First-principles data

r2SCAN+rVV10 run on Ca2HfNbN4 (P2/m) finished: ΔHf = -1.7 eV/atom
DFT-HSE06 run on HfTi3P4 (Pm-3m), cell parameters taken from HfZr3P4 finished: computed Eg = 0.0 eV
optB88-vdW run on Ti4GeC2Sb (P-6m2) finished: volume = 14 Å³/atom
DFT-r2SCAN run on NaCaLaF6 (P3), under biaxial strain of -3% in the (0001) plane, other dimensions fixed (remark: without LO-TO splitting) finished: top zone-centre optical mode = 433 cm^-1
DFT-HSE06 run on SrCaO2 (P4/mmm) finished: unit cell dimension a = 3.532 angstrom, length of lattice vector c = 4.990 angstrom, theoretical density = 4.260 g cm⁻³, mean NN distance = 2.495 angstrom
DFT-r2SCAN run on TiAl3-type Pd3In (I4/mmm), uniaxially strained by +1.5% along [110] finished: lowest optical phonon frequency at Γ (imaginary shown as negative) = 131.6 cm^-1
DFT-HSE06 run on Ti2MoGa (P4/mmm) (remark: without LO-TO splitting) finished: top zone-centre optical mode = 312 cm^-1
rVV10 run on Te2As2S (R-3m) finished: me* = 0.08 m_0
WC run on MgCdSeS (P1) finished: me* = 0.15 m_0
DFT-r2SCAN run on TaAu (Cmme), at a pressure of 20 GPa (remark: without LO-TO splitting) finished: top zone-centre optical mode = 216 cm^-1
B1WC run on Au2GaAlSe4 (I-42m) finished: computed Eg = 0.3 eV
PET-MAD-S 1.6 (machine-learned potential) run on BaHfN2 (I-42d) finished: compression modulus = 94 GPa
DFT-PBEsol run on Rb2WOCl5 (I4mm), uniaxially strained by +0.75% along [001] (remark: without LO-TO splitting) finished: top zone-centre optical mode = 949 cm^-1
DFT (LDA) run on TiSiO4 (Cmmm) finished: mh* (harmonic average over directions) = 1.740 m_0
BEEF-vdW run on Ta2Nb (I4/mmm) finished: compression modulus = 188 GPa
DFT-r2SCAN run on Sc3ZnO (P6_3/m) (remark: doubtful) finished: phonon resistivity ρph perpendicular to c at T = 300 K = 187.4 uOhm cm, ρph(300 K) along c = 152.9 uOhm cm, electron-phonon interaction constant lambda = 0.516, electron mean free path (EMFP) at 300 K = 1.452 nm